Computed values

| crystal | space group | case | functional | remark | net spin magnetic moment per cell [μ_B] | highest spin magnetic moment among all atomic sites [μ_B] |
|---|---|---|---|---|---|---|
| tetragonal EuHCl | #129 | La-for-Eu substitution (La$_{\mathrm{Eu}}$), 1-in-8 replacement | BEEF-vdW | doubtful | 49.48 | 6.674 |